Calculated properties

FeSb2 [Pnnm], (010) surface plane, d_slab = 16.1 Å by PET-OMat-S (machine-learned potential) -> specific surface energy 0.88 J m⁻²
C4Nb4Ti [I4/m], (001) surface plane, d_slab = 4.4 Å by MACE-MPA-0 (machine-learned potential) -> specific surface energy 2.07 J m⁻²